Ba2GaNbO6 (space group P4/mmm), -2.4% strain along the [100] axis, no transverse cell relaxation
functional: r²SCAN
energy relative to the unstrained cell: 8.099 meV/atom
uniaxial stress, positive in tension: -8.478 GPa

TiPdAu6 (space group C2/m), +1% [100] uniaxial strain
functional: SevenNet-0 (machine-learned potential)
energy relative to the unstrained cell: 0.248 meV/atom
uniaxial stress, positive in tension: 0.454 GPa

Mg2ZnBN3 (space group P6_3/mmc), under biaxial strain of -2.25% in the (0001) plane
functional: PET-OMat-S (machine-learned potential)
energy relative to the unstrained cell: 10.06 meV/atom
mean in-plane stress, positive in tension: -5.964 GPa

SrCF (space group C2/m), under biaxial strain of -1.5% in the (001) plane
functional: r²SCAN
energy relative to the unstrained cell: 2.877 meV/atom
mean in-plane stress, positive in tension: -1.602 GPa